{"formula": "Ca2NbNi3As4", "sg": "No. 115", "xc": "r2SCAN meta-GGA", "mean interband ε2 from 800 to 2500 nm": 18}
{"formula": "Hf2Mn3Ni", "sg": "No. 166", "xc": "r2SCAN meta-GGA", "mean interband ε2 from 800 to 2500 nm": 38}